Calculated properties

## wurtzite CoO(0001) with 5.7 bridging OH per nm² (a model of cobalt's native oxide) versus methylated amorphous SiO2 (a model of SiOCH), with 2.8 Si-CH3 and 1.4 OH per nm², initial uptake of bis(ethylcyclopentadienyl)ruthenium after the inhibitor acetic acid (100 Pa; a layer with a one-molecule gap in each cell wherever it stays, which leaves SiOCH with none), 10 Pa precursor partial pressure
transition-state theory on HSE06-D3(BJ)//r2SCAN+rVV10 (no better than guessing on published processes) results
remark: r2SCAN+rVV10 missed its lab check on sticking probabilities; first steps on ideal surfaces, not a film's selectivity; one patch of a glass that a learned potential made; the limits are for a further step that takes 1 s or no time; the slab may have a lower form; this approach missed its lab check on selectivity; uptake on SiOCH may be too high; uptake on oxidised Co may be too low
lower-bound estimate of the decadic logarithm of the uptake-rate ratio of oxidised Co to SiOCH at 150 °C: -5.8
upper limit of the base-10 logarithm of the uptake rate on oxidised cobalt relative to SiOCH at 150 °C: -2.5